r2SCAN molecular dynamics run on bare In0.5Ga0.5As(110), recoil ejection of In from the surface, kick along the outward normal to the In atom, which has 3 In-As bonds to the surface and lies 0.71 Å below the highest atom, 1.46 nm² cell at 0 K (remark: not checked against measurements) finished: estimated asymptotic outward kinetic energy of In for an initial recoil energy of 6.059 eV = 0.18 eV, estimated asymptotic outward kinetic energy of In for an initial recoil energy of 6.392 eV = 0.45 eV, estimated asymptotic outward kinetic energy of In for an initial recoil energy of 7.755 eV = 1.81 eV